Compound & Space group & Case & Method & Remark & Result \\
\hline
isolated Co atom on Cu(100) precovered with 1/4 monolayer of O & - & - & transition-state theory on RPBE & not checked against measurements; the search for paths was incomplete; the added element's arrangement is assumed; the prefactor is assumed, and may be tenfold off & jump rate per path along the easiest diffusion direction at 25 °C 9e-11 s⁻¹; jump rate per path along the easiest diffusion direction at 100 °C 4.4e-06 s⁻¹; jump rate per path along the easiest diffusion direction at 250 °C 1.1 s⁻¹; jump rate per path along the easiest diffusion direction at 400 °C 1100 s⁻¹ \\
otherwise chlorine-terminated Si(001)-2×1 surface & - & reaction F* + H* → HF(g) (recombinative desorption) at the two atoms of one dimer (Ge-F and Ge-H), cell area 2.36 nm² & r2SCAN+rVV10 & - & ZPE correction to the activation barrier -0.09 eV; change in zero-point energy on reaction to the separated products -0.02 eV \\
HfSi(210) surface reaction SiI$_2$OCH$_3$* → SiIOCH$_3$* + I* (Si-terminated slab, cell edges b < c < a) & - & - & harmonic transition-state theory on r2SCAN+rVV10//rev-vdW-DF2 & the same calculation in rev-vdW-DF2 missed its lab check on barriers & 200 °C forward rate constant, log10(k/s⁻¹) 12.1; 300 °C forward rate constant, log10(k/s⁻¹) 12.4; 400 °C forward rate constant, log10(k/s⁻¹) 12.5; 300 °C reverse rate constant per site at unit coverages, log10(k/s⁻¹) 10.0 \\
gas-phase abstraction Co(acac)2 + OH → Co(CH$_3$C(O)CHC(CH$_2$)O)(acac) + H$_2$O & - & acac: acetylacetonate & ωB97M-V//ωB97X-D3(BJ) & this method missed its lab check on activation energies & activation enthalpy at 298 K (from separated reactants, quintet path) -3.0 kJ/mol \\
alpha-Al$_2$O$_3$ & R$\bar{3}$c & Al-site vacancy next to a Hf-for-Al substitution (VAl–HfAl), charge +1, spin 3/2, about C1 symmetry, nucleus: O with 4 Al at 1.87 to 1.99 Å, 4.85 Å from the atom with the most spin & DD-PBE0 on HSE06 geometries & the ground state is unsure & ¹⁷O isotropic hyperfine coupling constant -10.9 MHz; anisotropic part b of the ¹⁷O hyperfine interaction (A∥ = a$_{iso}$ + 2b) -7.36 MHz; quadrupolar coupling constant χ of oxygen-17 3.04 MHz; N↑ − N↓ in the atom's Voronoi cell 0.124 electrons \\
fluorine-terminated silicon (111) with one Si-F bond per top-layer atom & - & etch step Cl2(g) → Cl (on a further Si) + Cl (on a further Si), with the surface's Si-Si and Si-Si parted, and Si-F formed (the first reaction of Cl2 near the Si-Si back bond of (*Si)SiF3; once the site has reacted with 2 F2), cell area 1.15 nm² & transition-state theory on rev-vdW-DF2//r2SCAN+rVV10 & r2SCAN+rVV10 missed its lab check on barriers; an adsorbed atom starts beneath the surface; another bond may react more easily & base-10 logarithm of the reaction rate in s⁻¹ per unoccupied site, starting from the gaseous reactant at 1 Torr and 25 °C -11.1; base-10 logarithm of the reaction rate in s⁻¹ per unoccupied site, starting from the gaseous reactant at 1 Torr and 250 °C -5.5; base-10 logarithm of the reaction rate in s⁻¹ per unoccupied site, starting from the gaseous reactant at 1 Torr and 600 °C -2.3; log10 of the elementary-step rate constant in s⁻¹ from the adsorbed state at T = 25 °C -4.2; log10 of the elementary-step rate constant in s⁻¹ from the adsorbed state at T = 250 °C 2.5 \\
beta-Si$_3$N$_4$ & - & B-for-Si substitution (BSi), defect conc. 1E20/cm³, zero charge, 1 unpaired e⁻, directional avg. & r2SCAN + T-matrix and Boltzmann transport & this method missed its lab check; leaves out scattering by the defect's spin or reorientation; this method makes the pure crystal's conductivity far too high & κ$_L$ at 200 K 247 W/(m·K); κ$_L$ at 400 K 108 W/(m·K); κ$_L$ at 600 K 68.9 W/(m·K) \\
amorphous Al$_2$O$_3$ film on amorphous In$_3$GaZn$_2$O$_8$ & - & In atom (bonded to 4 O at 2.04 to 2.32 Å and 1 Zn at 2.95 Å; 2.0 Å from the defect's centre; 7.0 Å into the amorphous In3GaZn2O8 from the interface) at an O vacancy (charge 0; 5.2 Å into the amorphous In3GaZn2O8 from the interface) in a stack & r2SCAN ΔSCF on HSE06 geometries & atoms' shifts narrowly missed their lab check; one small model of the interface & ΔBE (In 3d, same atom, with defect minus without) -0.22 eV \\